Simulation summary

a free-standing (101) film of 6 cation layers cut from tetragonal (P42/nmc) Hf0.5Zr0.5O2, indexed on a 3.6 × 3.6 × 5.2 Å cell, Hf and Zr in alternate planes, bare, doped with 1 Ge for Hf per 45 Å² cell, dopants in the second cation layer; PBEsol on r²SCAN+rVV10 geometries (remark: the same calculation in r2SCAN+rVV10 missed its lab check); segregation energy from the film's middle (negative if favorable) 0.010 eV per Ge